{"compound": "w-AlN(0001) capacitor (Pt(111) electrodes, shorted, V = 0)", "system": "8 cation planes thick, fcc Pt strained to fit the film, abrupt single-domain model, with 1/3 N removed and 1/3 O added for each outermost cation at its top interface, polarized away from the top interface", "method": "TASK on r²SCAN+rVV10 geometries", "remark": "the same calculation in HSE06 missed its lab check; an electrode reconstructed", "Schottky barrier for electrons Φ_Bn (P away from the contact) [eV]": 4.30, "Φ_n (P pointing toward the interface) [eV]": 4.43, "Schottky barrier for holes Φ_Bp (P away from the contact) [eV]": 1.72, "p-type Schottky barrier with polarisation pointing towards the interface [eV]": 1.58}
{"compound": "short-circuited Rh(111)/Hf0.5Zr0.5O2(111)/Rh(111) capacitor with the film in the ferroelectric Pca2_1 phase", "system": "6 cation planes thick, ordered alloy, fcc Rh strained to fit the film, abrupt single-domain model, polarization counted from cubic fluorite, with 1/2 N added for each outermost cation at its top interface, polarized away from the top interface", "method": "LDA on r²SCAN+rVV10 geometries", "remark": "the same calculation in HSE06 missed its lab check", "Schottky barrier for electrons Φ_Bn (P away from the contact) [eV]": 2.29, "Φ_n (P pointing toward the interface) [eV]": 1.85, "Schottky barrier for holes Φ_Bp (P away from the contact) [eV]": 1.68, "p-type Schottky barrier with polarisation pointing towards the interface [eV]": 2.12}
{"compound": "short-circuited Mo(110)/Pca2_1-ZrO2(001)/Mo(110) heterostructure", "system": "8 cation planes thick, bcc Mo strained to fit the film, abrupt single-domain model, polarization counted from cubic fluorite, with 1/2 H added for each outermost cation at its top interface, polarized away from the top interface", "method": "PBEsol with a finer k-mesh on r²SCAN+rVV10 geometries", "remark": "the same calculation in HSE06 missed its lab check", "Schottky barrier for electrons Φ_Bn (P away from the contact) [eV]": 1.32, "Φ_n (P pointing toward the interface) [eV]": 1.20, "Schottky barrier for holes Φ_Bp (P away from the contact) [eV]": 2.53, "p-type Schottky barrier with polarisation pointing towards the interface [eV]": 2.64}
{"compound": "wurtzite-structured ZnO(0001) thin film with titanium (0001) top and bottom electrodes shorted together", "system": "8 cation planes thick, hcp Ti strained to fit the film, single domain", "method": "spin-polarized r²SCAN+rVV10 on geometries relaxed without spin", "remark": "the same calculation in HSE06 missed its lab check; an electrode reconstructed; an interface reacted; carriers spilled into the film in r2SCAN+rVV10, so barriers and fields reflect a pinned band edge, not the interface", "Schottky barrier for electrons Φ_Bn (P away from the contact) [eV]": -0.87, "Φ_n (P pointing toward the interface) [eV]": -0.19, "Schottky barrier for holes Φ_Bp (P away from the contact) [eV]": 2.06, "p-type Schottky barrier with polarisation pointing towards the interface [eV]": 1.38}
{"compound": "short-circuited capacitor of tetragonal P4mm BaTiO3 (001) between a SrO-terminated SrRuO3(001) bottom electrode and a SrO-terminated SrVO3(001) top electrode", "system": "17 cation planes thick, ending in TiO2, cubic perovskite SrRuO3 and cubic perovskite SrVO3 strained to fit the film, abrupt single-domain model, polarized away from the top interface", "method": "RPBE on r²SCAN+rVV10 geometries", "remark": "the same calculation in HSE06 missed its lab check; sensitive to spin; a band edge is near the Fermi level in r2SCAN+rVV10, so carriers may spill into the film", "Schottky barrier for electrons Φ_Bn (P away from the contact) [eV]": 0.45, "Φ_n (P pointing toward the interface) [eV]": 0.06, "Schottky barrier for holes Φ_Bp (P away from the contact) [eV]": 1.45, "p-type Schottky barrier with polarisation pointing towards the interface [eV]": 1.84}
{"compound": "short-circuited RuAl(110)/Hf0.5Zr0.5O2(001)/RuAl(110) capacitor with a ferroelectric Pca2_1 film", "system": "8 cation planes thick, ordered alloy, CsCl-type RuAl strained to fit the film, abrupt single-domain model, polarization counted from cubic fluorite, with 1/2 O removed and 1/2 F added for each outermost cation at its top interface, polarized toward the top interface", "method": "LDA on r²SCAN+rVV10 geometries", "remark": "the same calculation in HSE06 missed its lab check", "Schottky barrier for electrons Φ_Bn (P away from the contact) [eV]": 1.37, "Φ_n (P pointing toward the interface) [eV]": 1.90, "Schottky barrier for holes Φ_Bp (P away from the contact) [eV]": 2.63, "p-type Schottky barrier with polarisation pointing towards the interface [eV]": 2.10}
{"compound": "w-Al0.67Sc0.33N(0001) capacitor (Mo(110) electrodes, shorted, V = 0)", "system": "8 cation planes thick, ordered alloy with zigzag chains of the rarer cation, bcc Mo strained to fit the film, abrupt single-domain model, with Pt in place of the metal of the electrode's first plane at its top interface, polarized toward the top interface", "method": "LDA on r²SCAN+rVV10 geometries", "remark": "the same calculation in HSE06 missed its lab check; an electrode reconstructed", "Schottky barrier for electrons Φ_Bn (P away from the contact) [eV]": 0.77, "Φ_n (P pointing toward the interface) [eV]": 1.29, "Schottky barrier for holes Φ_Bp (P away from the contact) [eV]": 2.05, "p-type Schottky barrier with polarisation pointing towards the interface [eV]": 1.53}
{"compound": "short-circuited Ru(0001)/Pca2_1-ZrO2(111)/Ru(0001) heterostructure", "system": "6 cation planes thick, hcp Ru strained to fit the film, abrupt single-domain model, polarization counted from cubic fluorite, with 1/2 O removed and 1/2 N added for each outermost cation at its top interface, polarized toward the top interface", "method": "LDA on r²SCAN+rVV10 geometries", "remark": "the same calculation in HSE06 missed its lab check", "Schottky barrier for electrons Φ_Bn (P away from the contact) [eV]": 1.30, "Φ_n (P pointing toward the interface) [eV]": 1.19, "Schottky barrier for holes Φ_Bp (P away from the contact) [eV]": 2.48, "p-type Schottky barrier with polarisation pointing towards the interface [eV]": 2.59}
{"compound": "NiAl/Ga0.67Sc0.33N/NiAl stack in short circuit ((0001)-oriented wurtzite film, Ni-terminated (001) electrodes)", "system": "8 cation planes thick, ordered alloy with zigzag chains of the rarer cation, CsCl-type NiAl strained to fit the film, abrupt single-domain model", "method": "RPBE on r²SCAN+rVV10 geometries", "remark": "the same calculation in HSE06 missed its lab check", "Schottky barrier for electrons Φ_Bn (P away from the contact) [eV]": 1.82, "Φ_n (P pointing toward the interface) [eV]": 1.42, "Schottky barrier for holes Φ_Bp (P away from the contact) [eV]": 1.35, "p-type Schottky barrier with polarisation pointing towards the interface [eV]": 1.74}
{"compound": "(001)-oriented m-Hf0.5Zr0.5O2 (P21/c) between two iridium (110) electrodes shorted to each other", "system": "8 cation planes thick, ordered alloy, clamped to the polar phase's lattice, twofold axis a along the polar phase's long axis, fcc Ir strained to fit the film, abrupt single-domain model", "method": "TASK on r²SCAN+rVV10 geometries", "remark": "the same calculation in HSE06 missed its lab check", "mean electron SBH of the two contacts [eV]": 2.54, "hole barrier height averaged over both interfaces [eV]": 2.62}
{"compound": "short-circuited Pt(111)/Hf0.5Zr0.5O2(111)/Pt(111) capacitor with the film in the ferroelectric Pca2_1 phase", "system": "8 cation planes thick, ordered alloy, fcc Pt strained to fit the film, abrupt single-domain model, polarization counted from cubic fluorite", "method": "RPBE on r²SCAN+rVV10 geometries", "remark": "the same calculation in HSE06 missed its lab check; an electrode reconstructed", "Schottky barrier for electrons Φ_Bn (P away from the contact) [eV]": 2.18, "Φ_n (P pointing toward the interface) [eV]": 2.16, "Schottky barrier for holes Φ_Bp (P away from the contact) [eV]": 1.96, "p-type Schottky barrier with polarisation pointing towards the interface [eV]": 1.98}
{"compound": "a shorted capacitor of polar (Pca21) Hf0.5Zr0.5O2 (001) between N-ended TiN(111) electrodes", "system": "8 cation planes thick, ordered alloy, rock-salt TiN strained to fit the film, abrupt single-domain model, polarization counted from cubic fluorite, with 1/2 O added for each outermost cation at its top interface, polarized toward the top interface", "method": "PBEsol on r²SCAN+rVV10 geometries", "remark": "the same calculation in HSE06 missed its lab check; an electrode reconstructed", "Schottky barrier for electrons Φ_Bn (P away from the contact) [eV]": 1.99, "Φ_n (P pointing toward the interface) [eV]": 2.37, "Schottky barrier for holes Φ_Bp (P away from the contact) [eV]": 2.05, "p-type Schottky barrier with polarisation pointing towards the interface [eV]": 1.67}
{"compound": "Al(111)/Al0.67Sc0.33N(0001)/W(110) capacitor, listed top to bottom, with wurtzite Al0.67Sc0.33N, short-circuited", "system": "8 cation planes thick, ordered alloy with zigzag chains of the rarer cation, bcc W and fcc Al strained to fit the film, abrupt single-domain model, polarized away from the top interface", "method": "r²SCAN+rVV10", "remark": "the same calculation in HSE06 missed its lab check; an electrode reconstructed", "Schottky barrier for electrons Φ_Bn (P away from the contact) [eV]": 1.00, "Φ_n (P pointing toward the interface) [eV]": 1.49, "Schottky barrier for holes Φ_Bp (P away from the contact) [eV]": 2.41, "p-type Schottky barrier with polarisation pointing towards the interface [eV]": 1.92}
{"compound": "shorted metal-ferroelectric-metal structure of Pca2_1 HfO2(001) with Ti-terminated TiN(111) as top and bottom electrodes", "system": "8 cation planes thick, rock-salt TiN strained to fit the film, abrupt single-domain model, polarization counted from cubic fluorite, with 1/2 O removed for each outermost cation at its top interface, polarized away from the top interface", "method": "RPBE on r²SCAN+rVV10 geometries", "remark": "the same calculation in HSE06 missed its lab check", "Schottky barrier for electrons Φ_Bn (P away from the contact) [eV]": 1.14, "Φ_n (P pointing toward the interface) [eV]": 1.19, "Schottky barrier for holes Φ_Bp (P away from the contact) [eV]": 3.42, "p-type Schottky barrier with polarisation pointing towards the interface [eV]": 3.37}
{"compound": "a shorted capacitor of polar (Pca21) ZrO2 (001) between Ti-ended TiN(111) electrodes", "system": "8 cation planes thick, rock-salt TiN strained to fit the film, abrupt single-domain model, polarization counted from cubic fluorite, with 1/2 O added and 1/2 H added for each outermost cation at its top interface, polarized away from the top interface", "method": "r²SCAN+rVV10", "remark": "the same calculation in HSE06 missed its lab check; a band edge is near the Fermi level in r2SCAN+rVV10, so carriers may spill into the film; electrons in the film probably pin an interface's barrier", "Schottky barrier for electrons Φ_Bn (P away from the contact) [eV]": 0.81, "Φ_n (P pointing toward the interface) [eV]": 0.22, "Schottky barrier for holes Φ_Bp (P away from the contact) [eV]": 3.61, "p-type Schottky barrier with polarisation pointing towards the interface [eV]": 4.20}
{"compound": "short-circuited Ru(0001)/Pca2_1-Hf0.5Zr0.5O2(111)/Ru(0001) heterostructure", "system": "6 cation planes thick, ordered alloy, hcp Ru strained to fit the film, abrupt single-domain model, polarization counted from cubic fluorite, with V in place of all the outermost cations and 1/2 O added for each outermost cation at its top interface, polarized away from the top interface", "method": "LDA on r²SCAN+rVV10 geometries", "remark": "the same calculation in HSE06 missed its lab check; sensitive to spin", "Schottky barrier for electrons Φ_Bn (P away from the contact) [eV]": 1.77, "Φ_n (P pointing toward the interface) [eV]": 1.73, "Schottky barrier for holes Φ_Bp (P away from the contact) [eV]": 2.15, "p-type Schottky barrier with polarisation pointing towards the interface [eV]": 2.19}
{"compound": "slab of hexagonal wurtzite Zn0.67Mg0.33O(0001) in contact on both sides with the N-terminated surface of short-circuited MoN(0001) electrodes", "system": "8 cation planes thick, ordered alloy with zigzag chains of the rarer cation, NiAs-type MoN strained to fit the film, abrupt single-domain model", "method": "r²SCAN+rVV10", "remark": "the same calculation in HSE06 missed its lab check; an electrode reconstructed; carriers spilled into the film in r2SCAN+rVV10, so barriers and fields reflect a pinned band edge, not the interface", "Schottky barrier for electrons Φ_Bn (P away from the contact) [eV]": 2.24, "Φ_n (P pointing toward the interface) [eV]": 1.74, "Schottky barrier for holes Φ_Bp (P away from the contact) [eV]": -0.08, "p-type Schottky barrier with polarisation pointing towards the interface [eV]": 0.43}
{"compound": "VN/Al0.67Sc0.33N/VN stack in short circuit ((0001)-oriented wurtzite film, V-terminated (111) electrodes)", "system": "8 cation planes thick, ordered alloy with zigzag chains of the rarer cation, rock-salt VN strained to fit the film, abrupt single-domain model", "method": "self-consistent HSE06 on r²SCAN+rVV10 geometries", "remark": "the same calculation in HSE06 missed its lab check; an electrode reconstructed; a hybrid is unreliable in the metal", "Schottky barrier for electrons Φ_Bn (P away from the contact) [eV]": 1.20, "Φ_n (P pointing toward the interface) [eV]": 2.03, "Schottky barrier for holes Φ_Bp (P away from the contact) [eV]": 3.03, "p-type Schottky barrier with polarisation pointing towards the interface [eV]": 2.21}
{"compound": "wurtzite-structured AlN(0001) thin film with ruthenium (0001) top and bottom electrodes shorted together", "system": "16 cation planes thick, hcp Ru strained to fit the film, abrupt single-domain model", "method": "HSE06 band edges on the r²SCAN+rVV10 line-up", "remark": "this method missed its lab check; sensitive to the k-mesh", "Schottky barrier for electrons Φ_Bn (P away from the contact) [eV]": 3.15, "Φ_n (P pointing toward the interface) [eV]": 3.27, "Schottky barrier for holes Φ_Bp (P away from the contact) [eV]": 2.52, "p-type Schottky barrier with polarisation pointing towards the interface [eV]": 2.40}
{"compound": "shorted ferroelectric capacitor of (001)-oriented ZrO2 (space group Pca2_1) with LaO-terminated LaNiO3(001) electrodes", "system": "8 cation planes thick, cubic perovskite LaNiO3 strained to fit the film, abrupt single-domain model, polarization counted from cubic fluorite", "method": "HSE06 band edges on the r²SCAN+rVV10 line-up", "remark": "this method missed its lab check; the electrode is strained by up to 5.7%; an electrode reconstructed", "Schottky barrier for electrons Φ_Bn (P away from the contact) [eV]": 3.12, "Φ_n (P pointing toward the interface) [eV]": 2.75, "Schottky barrier for holes Φ_Bp (P away from the contact) [eV]": 2.39, "p-type Schottky barrier with polarisation pointing towards the interface [eV]": 2.76}
{"compound": "short-circuited LaNiO3/PbZr0.5Ti0.5O3/LaNiO3 (001) capacitor with a tetragonal P4mm film and LaO-terminated electrodes", "system": "17 cation planes thick, ending in (Zr,Ti)O2, ordered alloy, cubic perovskite LaNiO3 strained to fit the film, abrupt single-domain model", "method": "PBEsol with a finer k-mesh on r²SCAN+rVV10 geometries", "remark": "the same calculation in HSE06 missed its lab check; the electrode is strained by up to 5.1%; sensitive to spin; carriers spilled into the film in r2SCAN+rVV10, so barriers and fields reflect a pinned band edge, not the interface", "Schottky barrier for electrons Φ_Bn (P away from the contact) [eV]": 1.57, "Φ_n (P pointing toward the interface) [eV]": -0.07, "Schottky barrier for holes Φ_Bp (P away from the contact) [eV]": 0.85, "p-type Schottky barrier with polarisation pointing towards the interface [eV]": 2.50}
{"compound": "w-ZnO(0001) capacitor (Cu(111) electrodes, shorted, V = 0)", "system": "8 cation planes thick, fcc Cu strained to fit the film, abrupt single-domain model", "method": "r²SCAN+rVV10", "remark": "the same calculation in HSE06 missed its lab check; sensitive to the k-mesh; a band edge is near the Fermi level in r2SCAN+rVV10, so carriers may spill into the film", "Schottky barrier for electrons Φ_Bn (P away from the contact) [eV]": -0.40, "Φ_n (P pointing toward the interface) [eV]": 0.16, "Schottky barrier for holes Φ_Bp (P away from the contact) [eV]": 1.58, "p-type Schottky barrier with polarisation pointing towards the interface [eV]": 1.03}
{"compound": "short-circuited W(110)/Pca2_1-ZrO2(001)/W(110) heterostructure", "system": "8 cation planes thick, bcc W strained to fit the film, abrupt single-domain model, polarization counted from cubic fluorite, with 1/2 O added for each outermost cation at its top interface, polarized toward the top interface", "method": "HSE06 band edges on the r²SCAN+rVV10 line-up", "remark": "this method missed its lab check", "Schottky barrier for electrons Φ_Bn (P away from the contact) [eV]": 1.94, "Φ_n (P pointing toward the interface) [eV]": 1.67, "Schottky barrier for holes Φ_Bp (P away from the contact) [eV]": 3.62, "p-type Schottky barrier with polarisation pointing towards the interface [eV]": 3.89}
{"compound": "shorted metal-ferroelectric-metal structure of Pca2_1 ZrO2(001) with Hf-terminated HfN(111) as top and bottom electrodes", "system": "8 cation planes thick, rock-salt HfN strained to fit the film, abrupt single-domain model, polarization counted from cubic fluorite", "method": "TASK on r²SCAN+rVV10 geometries", "remark": "the same calculation in HSE06 missed its lab check; a band edge is near the Fermi level in r2SCAN+rVV10, so carriers may spill into the film; electrons in the film probably pin an interface's barrier", "Φ_n (P pointing toward the interface) [eV]": 0.04}